First-principles data

crystal; theory; remark; n (λ = 1550 nm)
non-crystalline Se-Te-As-Ge (27 at.% Te, 20 at.% As and 20 at.% Ge, balance Se); r2SCAN with HSE06's shift; a learned potential made the glass; 3.198
non-crystalline Te-Ge-In (16 at.% Ge and 12 at.% In, balance Te); r2SCAN with HSE06's shift; a learned potential made the glass; 4.308